Computed values

HSE06 on r2SCAN geometries run on amorphous InGaZnO4 with a low mass density of 5.53 g cm⁻³, O atom (bonded to 2 In and 1 Ga; 3.44 Å from the defect) at an O vacancy (charge +2; the missing O was bonded to 1 In and 2 Ga; nearest metals In at 2.3 Å, Ga at 2.5 Å, Zn at 2.9 Å, Ga at 3.1 Å and Ga at 3.5 Å) (remark: such values missed their lab check; a learned potential made the glass) finished: ¹⁷O quadrupolar coupling constant C_Q = 5.24 MHz